Simulation summary

* HfSnO4 (No. 65): HSE E_form -2.6 eV per atom
* Sc4Zr3O12 (P-1): r²SCAN E_form -3.8 eV per atom
* Ca2As7I (No. 198), (110) slab: r²SCAN surface energy per unit area 0.2 J m-2
* LaYO2 (No. 99): r²SCAN Wulff-averaged surface energy 0.72 J m-2, equilibrium morphology flatness 1.22, degree of elongation of the equilibrium particle shape 1, formation energy of a 5-nanometer particle -2.968 eV per atom
* OsSiTe (No. 14): r²SCANh volume 18 Å3/atom
* BaNiPdGe2 (No. 119): revTPSS magnetization M 0.0 Bohr magnetons per atom
* FeSi64 (No. 215): r²SCAN volume 20 Å3/atom
* TiSn2O6 (No. 113): HSE E_form -2.2 eV per atom
* Fe6GeSb3 (No. 160): r²SCAN maximum local moment m_max 2.67 μB, saturation magnetization 1.08 T, abs((N_↑ − N_↓)/(N_↑ + N_↓)) at E_F 61 %, E(lowest non-FM order) − E(FM) 11 meV per magnetic atom
* MgInAs (No. 11), (10-2) slab: r²SCAN surface energy per unit area 0.5 J m-2
* Li2ZnSnS4 (No. 7), (010) slab: r²SCAN surface energy per unit area 0.4 J m-2
* Lu2Ir3Al9 (No. 63): r²SCAN magnetization M 0.0 Bohr magnetons per atom
* NiTi2O6 (No. 136): r²SCAN G-modulus 105 GPa, elastic modulus (E) 274 GPa
* PbHfO4 (No. 13), element: O, face: (1 1 0): r²SCAN O vacancy formation energy E_vac at the surface -0.20 eV
* LiMgMnIn13GaAs16 (No. 1), (001) slab: r²SCAN+rVV10 surface energy per unit area 0.7 J m-2
* CsAu5 (P6/mmm): r²SCAN volume 23 Å3/atom
* Na3Li(C2O4)2 (P-1): r²SCAN+rVV10 volume 11 Å3/atom
* NiIr7 (No. 225), (331) slab: r²SCAN surface energy per unit area 2.8 J m-2
* HfAs2O7 (Cc): r²SCAN crystal density 4.99 g cm⁻³, crystal binding energy relative to isolated atoms 5.18 eV per atom
* Ba6Al2Se9 (No. 87): HSE calculated minimum vertical gap between the valence and conduction bands 3.13 eV, calculated band gap with SOC 3.11 eV
* Mg8Ni12Ge4C (No. 160), treated as non-magnetic: r²SCAN volume 13 Å3/atom
* ZrTiBi (I4/mmm), (110) surface: r²SCAN+rVV10 WF 3.3 eV
* Rb3W2Si2N8 (No. 115): r²SCAN (remark: the magnetic order is undecided) magnetization M 0.1 Bohr magnetons per atom
* Pt2Ag2Hg3 (I4/mmm): r²SCAN E_form 0.0 eV per atom
* CeOsSi (No. 129): GGA-PBEsol f → unoccupied band transition energy within Hubbard-I 1.2 eV
* Pd4Al3Ge (No. 146): r²SCAN magnetization M 0.0 Bohr magnetons per atom
* K8Ba7Nb8PoS32 (No. 1): r²SCAN E_form -1.6 eV per atom
* ScGaS3 (Pnma): r²SCAN K_0 37 GPa
* HfIr (No. 63): r²SCAN K_0 215 GPa
* Zr2O(AsO4)2 (Cmce), neutral O vacancy: r²SCAN vacancy-induced Δμ_tot 0.00 μB
* Ti4WSi5As5 (No. 85), (001) slab: r²SCAN surface energy per unit area 0.9 J m-2
* BaAgAuGeS4 (C2): r²SCAN volume 25 Å3/atom